{"formula": "FeCoKO4", "sg": "Cc", "xc": "r²SCAN", "heat of formation [eV atom⁻¹]": -1.52}
{"formula": "Li4SrBi2", "sg": "R-3m", "xc": "PBE", "heat of formation [eV atom⁻¹]": -0.68}
{"formula": "LaNbC2", "sg": "P63/mmc", "xc": "r²SCAN", "mass per unit volume [g cm⁻³]": 7.02, "energy relative to competing phases [meV per atom]": 116, "cohesive energy (E_coh) [eV atom⁻¹]": 6.76, "DOS(EF) [per eV per atom]": 0.37}
{"formula": "tetragonal spinel copper manganite", "xc": "r²SCAN", "heat of formation [eV atom⁻¹]": -1.71}